crystal  system  method  remark  result
amorphous In-Ga-Zn-O (In:Ga:Zn = 2:3:1)  Zn atom (bonded to 4 O; 3.49 Å from the defect) at an O vacancy (charge 0; the missing O was bonded to 1 In and 2 Ga; nearest metals In at 1.3 Å, Ga at 1.8 Å, Ga at 2.4 Å, In at 3.3 Å and Zn at 3.5 Å)  HSE06 on r2SCAN geometries  such values missed their lab check; a learned potential made the glass  ⁶⁷Zn C_Q 16.4 MHz
amorphous In-Ga-Zn-O (In:Ga:Zn = 2:1:3)  Zn atom (bonded to 4 O; 3.43 Å from the defect) at an O vacancy (charge +2; the missing O was bonded to 1 In, 1 Ga and 2 Zn; nearest metals Zn at 2.2 Å, Ga at 2.3 Å, Zn at 2.4 Å, In at 2.6 Å and Zn at 3.4 Å)  LAK on r2SCAN geometries  such values missed their lab check; a learned potential made the glass; the sign means little, as η is near 1  ⁶⁷Zn C_Q 18.5 MHz
amorphous In-Ga-Zn-O (In:Ga:Zn = 2:1:1)  Zn atom (bonded to 5 O; to 4 O without the defect; 3.43 Å from the defect) at an O vacancy with one H 2.2 Å away (charge -1; as H on metal; the missing O was bonded to 1 In and 2 Ga; the metals nearest to the vacant site are Ga at 1.0 Å, Ga at 1.8 Å, In at 2.7 Å, In at 3.0 Å and Zn at 3.4 Å)  HSE06 on r2SCAN geometries  such values missed their lab check; a learned potential made the glass; metals trap two of the electrons, and in HSE06 such forms are almost never as stable as charge +1  ⁶⁷Zn C_Q -29.5 MHz
amorphous In-Ga-Zn oxide (In:Ga:Zn = 1:2:1)  Zn atom (bonded to 5 O; 3.97 Å from the defect) at an O vacancy (charge 0; the missing O was bonded to 1 In and 2 Ga; nearest metals Ga at 1.6 Å, In at 1.9 Å, Ga at 2.4 Å, Zn at 2.8 Å and In at 3.6 Å)  r2SCAN meta-GGA  such values missed their lab check; a learned potential made the glass  ⁶⁷Zn C_Q 12.1 MHz; quadrupole asymmetry parameter η 0.84
amorphous oxide of In and Zn in the atomic ratio 1:2  Zn atom (bonded to 4 O; 3.20 Å from the defect) at an O vacancy with one H 3.9 Å away (charge -1; as H on metal; the missing O was bonded to 1 In and 3 Zn; the metals nearest to the vacant site are In at 1.7 Å, Zn at 1.8 Å, In at 2.4 Å, In at 2.5 Å and Zn at 3.2 Å)  HSE06 on r2SCAN geometries  such values missed their lab check; a learned potential made the glass; it may ionize in a larger cell; metals trap two of the electrons, and in HSE06 such forms are almost never as stable as charge +1; includes a lasting rearrangement of the glass  ⁶⁷Zn C_Q -21.5 MHz
amorphous In-Ga-Zn-O (In:Ga:Zn = 1:3:6)  Zn atom (bonded to 4 O; 3.42 Å from the defect) at interstitial H (charge -1; as a hydroxyl; nearest metals Zn at 2.5 Å, Ga at 2.5 Å, Zn at 2.5 Å, Ga at 2.7 Å and Zn at 3.0 Å)  HSE06 on r2SCAN geometries  such values missed their lab check; a learned potential made the glass; metals trap two of the electrons, and in HSE06 such forms are almost never as stable as charge +1; includes a lasting rearrangement of the glass  ⁶⁷Zn C_Q 17.1 MHz
amorphous oxide of In and Zn in the atomic ratio 1:5  Zn atom (bonded to 4 O; 3.11 Å from the defect) at an O vacancy with one H 2.7 Å away (charge -1; as H on metal; the missing O was bonded to 4 Zn; the metals nearest to the vacant site are Zn at 1.6 Å, Zn at 1.7 Å, Zn at 1.7 Å, Zn at 2.8 Å and Zn at 3.1 Å)  HSE06 on r2SCAN geometries  such values missed their lab check; a learned potential made the glass; metals trap two of the electrons, and in HSE06 such forms are almost never as stable as charge +1  ⁶⁷Zn C_Q 14.6 MHz
amorphous oxide of Ga and Zn in the atomic ratio 1:2  Zn atom (bonded to 4 O at 1.93 to 2.00 Å), undefected host, quenched structure no. 5  LAK on r2SCAN geometries  such values missed their lab check; a learned potential made the glass  ⁶⁷Zn C_Q -11.1 MHz
amorphous In-Ga-Zn-O (In:Ga:Zn = 1:1:4)  Zn atom (bonded to 4 O; 3.70 Å from the defect) at an O vacancy holding two H (charge +2; as one H on metal and a hydroxyl; the missing O was bonded to 1 In, 1 Ga and 2 Zn; nearest metals Ga at 1.9 Å, Zn at 2.0 Å, In at 2.6 Å, Ga at 3.3 Å and Zn at 3.5 Å)  HSE06 on r2SCAN geometries  such values missed their lab check; a learned potential made the glass; the structure isn't a minimum in HSE06  ⁶⁷Zn C_Q 36.5 MHz
amorphous oxide of Ga and Zn in the atomic ratio 2:1  Zn atom (bonded to 4 O; to 3 O without the defect; 3.71 Å from the defect) at an O vacancy (charge 0; the missing O was bonded to 2 Ga and 1 Zn; nearest metals Ga at 1.6 Å, Zn at 1.8 Å, Ga at 2.3 Å, Ga at 2.5 Å and Zn at 3.4 Å)  r2SCAN meta-GGA  such values missed their lab check; a learned potential made the glass  ⁶⁷Zn C_Q 30.5 MHz; quadrupole asymmetry parameter η 0.66
amorphous In-Zn oxide (In:Zn = 1:1)  Zn atom (bonded to 3 O and 1 H; to 4 O without the defect; 1.73 Å from the defect) at an O vacancy holding one H (charge +1; as H on metal; the missing O was bonded to 1 In and 2 Zn; nearest metals Zn at 1.7 Å, Zn at 1.9 Å, In at 2.2 Å, Zn at 3.3 Å and Zn at 3.5 Å)  r2SCAN meta-GGA  such values missed their lab check; a learned potential made the glass  ⁶⁷Zn C_Q -8.8 MHz; quadrupole asymmetry parameter η 0.83
amorphous In-Ga-Zn-O (In:Ga:Zn = 2:1:2)  Zn atom (bonded to 4 O; 3.28 Å from the defect) at an O vacancy holding two H (charge +2; as one H on metal and a hydroxyl; the missing O was bonded to 2 In and 1 Zn; nearest metals In at 1.8 Å, Zn at 2.5 Å, Zn at 2.7 Å, In at 2.8 Å and Zn at 3.2 Å)  r2SCAN meta-GGA  such values missed their lab check; a learned potential made the glass; the structure isn't a minimum in HSE06; includes a lasting rearrangement of the glass; the sign means little, as η is near 1  ⁶⁷Zn C_Q 10.8 MHz; quadrupole asymmetry parameter η 1
amorphous oxide of In and Zn in the atomic ratio 1:3  Zn atom (bonded to 4 O; 3.41 Å from the defect) at interstitial H (charge +1; as a hydroxyl; nearest metals Zn at 2.3 Å, Zn at 2.4 Å, Zn at 2.5 Å, Zn at 2.8 Å and In at 3.3 Å)  HSE06 on r2SCAN geometries  such values missed their lab check; a learned potential made the glass; includes a lasting rearrangement of the glass  ⁶⁷Zn C_Q 20.6 MHz
amorphous oxide of Ga and Zn in the atomic ratio 1:5  Zn atom (bonded to 3 O; 3.48 Å from the defect) at an O vacancy (charge +2; the missing O was bonded to 2 Ga and 1 Zn; nearest metals Ga at 2.1 Å, Zn at 2.6 Å, Zn at 3.0 Å, Ga at 3.3 Å and Zn at 3.4 Å)  LAK on r2SCAN geometries  such values missed their lab check; a learned potential made the glass; the sign means little, as η is near 1  ⁶⁷Zn C_Q 40.1 MHz
amorphous In-Ga-Zn-O (In:Ga:Zn = 3:1:1)  Zn atom (neighbours O at 1.94, 1.98 and 2.08 Å; H at 1.61 Å; nearest metal Ga at 2.87 Å; 1.61 Å from the defect) at an O vacancy with one H 2.7 Å away (charge -1; as H on metal; the missing O was bonded to 2 In and 1 Ga; the metals nearest to the vacant site are In at 1.5 Å, Ga at 1.7 Å, In at 2.9 Å, Zn at 3.2 Å and In at 3.3 Å)  HSE06 on r2SCAN geometries  such values missed their lab check; a learned potential made the glass; metals trap two of the electrons, and in HSE06 such forms are almost never as stable as charge +1; includes a lasting rearrangement of the glass; the sign means little, as η is near 1  ⁶⁷Zn C_Q -17.4 MHz; quadrupole asymmetry parameter η 0.92
amorphous In-Ga-Zn-O (In:Ga:Zn = 5:1:3)  Zn atom (neighbours O at 1.94, 1.96 and 1.97 Å; H at 1.64 Å; nearest metal Zn at 2.89 Å; 1.64 Å from the defect) at an O vacancy holding one H (charge -1; as H on metal; the missing O was bonded to 2 In and 2 Zn; nearest metals In at 1.6 Å, In at 2.0 Å, Zn at 2.1 Å, Zn at 3.2 Å and Zn at 3.5 Å)  LAK on r2SCAN geometries  such values missed their lab check; a learned potential made the glass; metals trap two of the electrons, and in HSE06 such forms are almost never as stable as charge +1  ⁶⁷Zn C_Q 10.6 MHz; quadrupole asymmetry parameter η 0.22
amorphous In-Ga-Zn-O (In:Ga:Zn = 3:1:2)  Zn atom (bonded to 5 O; 3.06 Å from the defect) at an O vacancy holding two H (charge 0; as two H on metals; the missing O was bonded to 2 In, 1 Ga and 1 Zn; nearest metals In at 2.0 Å, In at 2.2 Å, Ga at 2.3 Å, Zn at 2.8 Å and Ga at 3.3 Å)  HSE06 on r2SCAN geometries  such values missed their lab check; a learned potential made the glass; includes a lasting rearrangement of the glass  ⁶⁷Zn C_Q 12.8 MHz
amorphous In-Ga-Zn-O (In:Ga:Zn = 5:1:6)  Zn atom (bonded to 3 O; to 4 O without the defect; 1.66 Å from the defect) at an O vacancy (charge 0; the missing O was bonded to 1 In, 1 Ga and 2 Zn; nearest metals Ga at 1.4 Å, Zn at 1.6 Å, Zn at 1.7 Å, In at 2.7 Å and Zn at 3.3 Å)  r2SCAN meta-GGA  such values missed their lab check; a learned potential made the glass  ⁶⁷Zn C_Q 14.9 MHz; quadrupole asymmetry parameter η 0.56
amorphous oxide of Ga and Zn in the atomic ratio 5:1  Zn atom (bonded to 4 O; 2.75 Å from the defect) at interstitial H (charge -1; as a hydroxyl; nearest metals Ga at 2.4 Å, Ga at 2.5 Å, Zn at 2.8 Å, Ga at 2.9 Å and Ga at 3.0 Å)  r2SCAN meta-GGA  such values missed their lab check; a learned potential made the glass; metals trap two of the electrons; includes a lasting rearrangement of the glass; the sign means little, as η is near 1  ⁶⁷Zn C_Q -14.3 MHz; quadrupole asymmetry parameter η 0.95
amorphous Ga-Zn oxide (Ga:Zn = 1:1)  Zn atom (bonded to 5 O at 1.99 to 2.16 Å), defect-free, quenched sample 7  LAK on r2SCAN geometries  such values missed their lab check; a learned potential made the glass  ⁶⁷Zn C_Q -8.1 MHz
amorphous In-Ga-Zn-O (In:Ga:Zn = 1:1:2)  Zn atom (bonded to 4 O; 3.52 Å from the defect) at an O vacancy holding one H (charge -1; as H on metal; the missing O was bonded to 1 In, 1 Ga and 2 Zn; nearest metals In at 2.0 Å, Zn at 2.0 Å, Zn at 2.1 Å, Ga at 2.2 Å and Zn at 3.4 Å)  r2SCAN meta-GGA  such values missed their lab check; a learned potential made the glass; metals trap two of the electrons, and in HSE06 such forms are almost never as stable as charge +1  ⁶⁷Zn C_Q 16.0 MHz; quadrupole asymmetry parameter η 0.61
amorphous In-Ga-Zn-O (In:Ga:Zn = 10:1:1)  Zn atom (bonded to 5 O; to 4 O without the defect; 3.37 Å from the defect) at an O vacancy holding two H (charge 0; as two H on metals; the missing O was bonded to 3 In and 1 Ga; nearest metals Ga at 1.8 Å, In at 2.3 Å, In at 2.4 Å, In at 2.5 Å and In at 3.6 Å)  LAK on r2SCAN geometries  such values missed their lab check; a learned potential made the glass; includes a lasting rearrangement of the glass  ⁶⁷Zn C_Q 12.8 MHz
amorphous In-Ga-Zn-O (In:Ga:Zn = 4:1:1)  Zn atom (bonded to 4 O at 1.90 to 2.05 Å), undefected host, quenched structure no. 6  r2SCAN with semicore states  such values missed their lab check; a learned potential made the glass  ⁶⁷Zn C_Q -15.6 MHz
amorphous In-Ga-Zn-O (In:Ga:Zn = 1:4:1)  Zn atom (neighbours O at 1.99, 2.07, 2.11 and 2.49 Å; H at 1.72 Å; nearest metal Ga at 2.93 Å; 1.72 Å from the defect) at an O vacancy holding two H (charge +2; as one H on metal and a hydroxyl; the missing O was bonded to 1 In, 1 Ga and 1 Zn; nearest metals Ga at 2.1 Å, Zn at 2.2 Å, In at 2.7 Å, Ga at 2.8 Å and Zn at 3.1 Å)  HSE06 on r2SCAN geometries  such values missed their lab check; a learned potential made the glass  ⁶⁷Zn C_Q 21.4 MHz; quadrupole asymmetry parameter η 0.79